Compound & Space group & Method & Remark & Result \\
\hline
YTiAu4 & P4/mmm & DFT (r2SCAN) & - & avg. Bader vol. (Y) 13.8 Å^3; avg. Bader vol. (Ti) 10.7 Å^3; avg. Bader vol. (Au) 22.1 Å^3 \\
Ca2ZrPd9 & P4/mmm & DFT (r2SCAN) & - & formation energy per atom -0.6 eV per atom \\
Li$_2$TlAg$_3$Br$_6$ (lithium thallium silver bromide) & No. 12 & r2SCAN+rVV10 & - & volume per atom 26 A^3/atom \\
Na1 O4 Rb1 Sb2 & C2 & DFT (r2SCAN) & - & electron effective mass m$_n$* (density of states) 1.1 m_0; N$_c$ at room temperature 3.1e+19 cm⁻³; ΔE to next CB 1.33 eV; m$_h$* 3.2 m_0; m$_h$* (DOS) 6.1 m_0; effective valence band density of states (300 K) 3.8e+20 cm⁻³ \\
Na$_2$PmHoS$_4$ (sodium promethium holmium sulfide) & No. 10 & hybrid DFT (HSE06) & 4f levels left out & theoretical minimum vertical gap between the valence and conduction bands 3.13 eV \\
CsLiPbBr$_4$ (cesium lithium lead bromide) & No. 11 & r2SCAN+rVV10 shifted to the HSE06 gap & - & long-wavelength refractive index 1.95; optical permittivity ε$_{opt}$ 3.79; refractive index at 589 nm 2.01; birefringence in the long-wavelength limit 0.089; birefringence at 589 nm 0.098; V-number 20 \\
Zn$_2$FeTeO$_6$ & No. 1 & r2SCAN+U & - & electron effective mass m$_n$* (density of states) 0.30 m_0; N$_c$ at room temperature 4e+18 cm⁻³; separation between the lowest conduction band and the next one of the same spin 1.66 eV; m$_h$* 23 m_0; m$_h$* (DOS) 14 m_0; effective valence band density of states (300 K) 1.4e+21 cm⁻³ \\
RaFeIO$_6$ & No. 149 & DFT (r2SCAN) & - & maximum spin moment within an atomic sphere 3.92 Bohr magnetons \\